Formula; Space group; Functional; Result
monoclinic Tl3Sc2CrSe6; C2/m; r²SCAN+rVV10; "Se 4p PDOS per atom integrated over occupied states 4.7; centre of gravity of the occupied Se 4p states with respect to the top of the valence band -3.17 eV"
monoclinic C6H8CuN10O2; P2_1/c; r²SCAN+rVV10; "Cu 3d PDOS per atom integrated over occupied states 9.2; centre of gravity of the occupied Cu 3d states with respect to the top of the valence band -2.14 eV; C 2p PDOS per atom integrated over occupied states 2.4; centre of gravity of the occupied C 2p states with respect to the top of the valence band -5.85 eV; O 2p PDOS per atom integrated over occupied states 4.7; centre of gravity of the occupied O 2p states with respect to the top of the valence band -4.38 eV"
beta-CrAsO4; -; r²SCAN+U; "O 2p PDOS per atom integrated over occupied states 5.0; centre of gravity of the occupied O 2p states with respect to the top of the valence band -3.52 eV"
tetragonal Ca2NiZn7; P-4m2; DFT-r2SCAN; "Ni 3d PDOS per atom integrated over occupied states 9.1; centre of gravity of the occupied Ni 3d states with respect to the Fermi energy -1.47 eV; Zn 3d PDOS per atom integrated over occupied states 10; centre of gravity of the occupied Zn 3d states with respect to the Fermi energy -7.49 eV"
Hf6RuIn2; P-62m; DFT-r2SCAN; "In 5p PDOS per atom integrated over occupied states 2.5; centre of gravity of the occupied In 5p states with respect to the Fermi energy -2.48 eV"
Y3Ga4Ge2; C2/m; DFT-r2SCAN; "Y 4d PDOS per atom integrated over occupied states 2.1; centre of gravity of the occupied Y 4d states with respect to the Fermi energy -2.34 eV; Ga 4s PDOS per atom integrated over occupied states 1.0; centre of gravity of the occupied Ga 4s states with respect to the Fermi energy -7.43 eV; Ga 4p PDOS per atom integrated over occupied states 2.3; centre of gravity of the occupied Ga 4p states with respect to the Fermi energy -3.42 eV"
tetragonal Ca2Ni3GaGe4; P-4m2; DFT-r2SCAN; "Ge 4s PDOS per atom integrated over occupied states 1.5; centre of gravity of the occupied Ge 4s states with respect to the Fermi energy -8.93 eV; Ge 4p PDOS per atom integrated over occupied states 3.2; centre of gravity of the occupied Ge 4p states with respect to the Fermi energy -3.35 eV"
BaPt4In; F-43m; DFT-r2SCAN; "In 5p PDOS per atom integrated over occupied states 1.7; centre of gravity of the occupied In 5p states with respect to the Fermi energy -3.76 eV"